Computed values

| Crystal | Theory | Remark | Result |
|---|---|---|---|
| CH on P's site in free-standing monolayer phosphorene | rev-vdW-DF2 | not checked against measurements | formation energy when neutral (from graphite, H2 gas and black P) 0.56 eV; formation energy when neutral (with P from the monolayer itself and the rest from the elements) 0.66 eV |
| an adatom of Ta on free-standing monolayer 2H-WSe2 | HSE06 | the same atoms are lower as another defect; not checked against measurements | formation enthalpy of the neutral defect with respect to bcc Ta 5.66 eV |
| As on S's site in free-standing monolayer 2H-WS2 | HSE06 | not checked against measurements | neutral defect formation energy (solid arsenic and α-sulfur references) 2.41 eV |
| S-site I in free-standing 1T-HfS2 single layer | r²SCAN+rVV10 | depends on the cell's size; not checked against measurements | neutral defect formation energy (solid iodine and α-sulfur references) 1.21 eV |
| Sn-site Bi in free-standing 1T-SnS2 single layer | r²SCAN+rVV10 | not checked against measurements | neutral defect formation energy (solid bismuth and α-tin references) 1.57 eV |
| freestanding 2H-phase MoS2 monolayer with one Mo atom replaced by Ta under 4% in-plane biaxial tension | rev-vdW-DF2 | a lower bound, as the guest's own compounds aren't counted; not checked against measurements | E_form of the neutral defect, Mo-rich, Ta reference: bcc bulk -0.81 eV; E_form of the neutral defect, S-rich, Ta reference: bcc bulk -3.35 eV |
| Cl on Se's site in free-standing monolayer SnSe (puckered) | rev-vdW-DF2 | depends on the cell's size; not checked against measurements | neutral defect formation energy referenced to Cl2 gas and solid Se -0.13 eV |
| W_Mo–H_ad complex in free-standing monolayer 2H-MoSe2 | rev-vdW-DF2 | the same atoms are lower as another defect; not checked against measurements | formation energy when neutral (from bcc W, H2 gas and bcc Mo) 2.12 eV |
| H_Te point defect in suspended monolayer 2H-MoTe2 | rev-vdW-DF2 | its spin or shape changed in this method; not checked against measurements | neutral defect formation energy referenced to H2 gas and solid Te 1.96 eV |
| h-BN (monolayer, free-standing), defect: Cl_N | HSE06 | depends on the cell's size; a lower bound, as the guest's own compounds aren't counted; not checked against measurements | E_form of the neutral defect, B-rich, Cl reference: Cl2 gas 2.06 eV; E_form of the neutral defect, N-rich, Cl reference: Cl2 gas 4.73 eV |
| Sn substitutional at the O site of freestanding single-layer SnO | rev-vdW-DF2 | the same atoms are lower as another defect; depends on the cell's size; not checked against measurements | formation energy when neutral (from α-Sn and O2 gas) 5.36 eV; defect formation energy in the neutral charge state, Sn-rich limit 2.73 eV; defect formation energy in the neutral charge state, O-rich limit 7.98 eV |
| Sb_ad on free-standing ML GaS | r²SCAN+rVV10 | not checked against measurements | E_form of the neutral state, Sb-rich limit (μ_Sb = bulk Sb) 2.61 eV |
| Sb adatom on freestanding 1L b-Sb (buckled antimonene) | r²SCAN+rVV10 | depends on the cell's size; not checked against measurements | E_form of the neutral state, Sb-rich limit (μ_Sb = bulk Sb) 1.38 eV; formation energy when neutral (with Sb from the monolayer itself) 1.19 eV |
| Cd substitutional at the Ga site of freestanding single-layer GaSe | rev-vdW-DF2 | not checked against measurements | formation energy when neutral (from hcp Cd and solid Ga) 1.16 eV |
| monolayer puckered GeSe (free-standing) containing P_Se | r²SCAN+rVV10 | not checked against measurements | formation energy when neutral (from black P and solid Se) 1.45 eV |
| N replacing one Se atom in an isolated Janus WSSe monolayer of 2H type | rev-vdW-DF2 | not checked against measurements | neutral defect formation energy referenced to N2 gas and solid Se 0.90 eV |
| Sb on Se's site in free-standing monolayer 1T-PtSe2 | HSE06 | a hybrid suits the metal reservoir poorly; a lower bound, as the guest's own compounds aren't counted; not checked against measurements | E_f(q = 0), Pt-rich, μ_Sb = μ(solid Sb) 0.42 eV; E_f(q = 0), Se-rich, μ_Sb = μ(solid Sb) 1.19 eV |
| Sb adatom on freestanding monolayer 1T-SnSe2 | HSE06 | depends on the cell's size; not checked against measurements | E_form of the neutral state, Sb-rich limit (μ_Sb = bulk Sb) 1.02 eV |
| an adatom of Au on free-standing monolayer PdSe2 (pentagonal) | HSE06 | depends on the cell's size; a hybrid suits the metal reservoir poorly; not checked against measurements | neutral defect formation energy referenced to fcc Au 1.91 eV |
| monolayer puckered GeS (free-standing) containing Ga_Ge | r²SCAN+rVV10 | not checked against measurements | formation energy when neutral (from solid Ga and diamond-structure Ge) 0.08 eV |
| adjacent Se vacancies on opposite sides of the layer in free-standing monolayer 1T-ZrSe2 | r²SCAN+rVV10 | depends on the cell's size; the same atoms are lower as another defect; not checked against measurements | E_form of the neutral state, Se-rich limit (μ_Se = bulk Se) 6.24 eV; defect formation energy in the neutral charge state, Zr-rich limit 1.75 eV; defect formation energy in the neutral charge state, Se-rich limit 6.24 eV |